DFT results

Task: estimate the DFT-HSE06 result for an atomically thin sheet of TlMoOCl₄ in C2 (2 layers).
Answer: magnetic moment per atom 0.14 μ_B/atom

Task: estimate the DFT-PBEsol result for a (101̄1) slab of AlFe₃Ge (about 8 Å thick (on the ordered crystal's own axes), with Ga for the outermost Al).
Answer: magnetic moment per atom 0.96 μ_B/atom